Computed values

a 3-atom Sb cluster on Mo(110), unreacted with the surface
functional: RPBE
remark: the same calculation in r2SCAN+rVV10 missed its lab check
energy of the heaped or upright form less the flat-lying form: 2.65 eV

Ru_3/1T-PtSe₂ (monolayer), unreacted with the surface
functional: GGA-PBEsol
remark: the same calculation in r2SCAN+rVV10 missed its lab check; rests on an intact structure that is metastable against reacting with the surface; the flat form isn't level
energy of the heaped or upright form less the flat-lying form: 0.10 eV

Sn_4 on the α-cristobalite SiO₂(101) surface, surface F concentration 4.9 nm⁻², unreacted with the surface
functional: rev-vdW-DF2
remark: the same calculation in r2SCAN+rVV10 missed its lab check; the flat form isn't level
energy of the heaped or upright form less the flat-lying form: 0.00 eV

Fe_6/TiN(111)-Ti (clean surface, Ti-terminated), unreacted with the surface
functional: r2SCAN+rVV10
remark: this method missed its lab check; the slab's magnetism may be an artefact; its magnetic state differs between methods
energy of the heaped or upright form less the flat-lying form: 0.23 eV

6-atom Mn cluster on the Cu(111) surface, unreacted with the surface
functional: r2SCAN+rVV10
remark: this method missed its lab check
energy of the heaped or upright form less the flat-lying form: 0.77 eV

2-atom platinum nucleus on the clean α-Al₂O₃(0001) surface, unreacted with the surface
functional: r2SCAN+rVV10
remark: this method missed its lab check; the flat form isn't level
energy of the heaped or upright form less the flat-lying form: 0.73 eV

a 2-atom Ir cluster on bare TiC(100), unreacted with the surface
functional: GGA-PBEsol
remark: the same calculation in r2SCAN+rVV10 missed its lab check
energy of the heaped or upright form less the flat-lying form: 3.02 eV

cluster of 6 Bi atoms on a WSe₂ monolayer, unreacted with the surface
functional: GGA-PBEsol
remark: the same calculation in r2SCAN+rVV10 missed its lab check
energy of the heaped or upright form less the flat-lying form: -2.22 eV

Ni_2/1T-HfS₂ (monolayer), unreacted with the surface
functional: HSE06+D3(BJ)//r2SCAN+rVV10
remark: the same calculation in r2SCAN+rVV10 missed its lab check
energy of the heaped or upright form less the flat-lying form: 2.08 eV

adsorbed Ag cluster of size n = 2 on an isolated MoS₂ monolayer with a 1/16 fraction of S vacancies in its top S plane, unreacted with the surface
functional: GGA-PBEsol
remark: the same calculation in r2SCAN+rVV10 missed its lab check; only one of the forms has an atom in the vacancy; a much lower form may have been missed; the flat form isn't level
energy of the heaped or upright form less the flat-lying form: 1.06 eV

cluster of 4 Al atoms on a WS₂ monolayer, unreacted with the surface
functional: rev-vdW-DF2
remark: the same calculation in r2SCAN+rVV10 missed its lab check
energy of the heaped or upright form less the flat-lying form: 0.68 eV

a 6-atom W cluster on bare GaN(10-10), unreacted with the surface
functional: HSE06+D3(BJ)//r2SCAN+rVV10
remark: the same calculation in r2SCAN+rVV10 missed its lab check; a larger cell may hold a lower, longer shape; the program warned about an electronic state; the flat form isn't level
energy of the heaped or upright form less the flat-lying form: 0.55 eV